Calculations on Au2 Cu1 P1 S4 (P1) with hybrid DFT (HSE06) yield a computed minimum vertical gap between the valence and conduction bands of 2.21 eV, a computed band gap including spin-orbit coupling of 1.65 eV and a computed SOC-corrected minimum direct gap of 2.11 eV.
With hybrid DFT (HSE06), we obtain for Ce1 Li1 Na1 Se3 (P21/m) a computed minimum vertical gap between the valence and conduction bands of 1.84 eV, a computed band gap including spin-orbit coupling of 1.55 eV and a computed SOC-corrected minimum direct gap of 1.68 eV.
With r²SCAN+rVV10, we obtain for C26H18N6PtS4 (P-1) a computed minimum vertical gap between the valence and conduction bands of 1.17 eV and a computed band gap including spin-orbit coupling of 1.11 eV.
With hybrid DFT (HSE06), we obtain for Cl6 Ge1 Mn1 Tl2 (R-3) a computed minimum vertical gap between the valence and conduction bands of 3.69 eV and a computed band gap including spin-orbit coupling of 3.53 eV.